{"compound": "Ti", "space_group": "Im-3m, no. 229", "method": "GFN1-xTB (tight binding)", "remark": "doubtful: the cell is unstable against strain in DFT", "elastic constant C11 [GPa]": 106.8, "elastic constant C12 [GPa]": 150.6, "elastic constant C44 [GPa]": 93.10}
{"compound": "InBN2", "space_group": "P3m1, no. 156", "method": "PET-OMAD-S (machine-learned potential)", "remark": "doubtful: the cell is unstable against strain in DFT", "elastic constant C11 [GPa]": 97.84, "elastic constant C12 [GPa]": 248.5, "elastic constant C13 [GPa]": 110.1, "elastic constant C33 [GPa]": 547.2, "elastic constant C44 [GPa]": 62.77}
{"compound": "body-centered cubic Ru", "method": "LDA", "remark": "doubtful: the cell is unstable against strain in DFT", "elastic constant C11 [GPa]": 58.98, "elastic constant C12 [GPa]": 463.2, "elastic constant C44 [GPa]": 198.3}
{"compound": "Ni6BC2", "space_group": "P-62m", "method": "MACE-MPA-0 (machine-learned potential)", "elastic constant C11 [GPa]": -599.2, "elastic constant C12 [GPa]": 1140, "elastic constant C13 [GPa]": 200.5, "elastic constant C33 [GPa]": 283.1, "elastic constant C44 [GPa]": 101.4}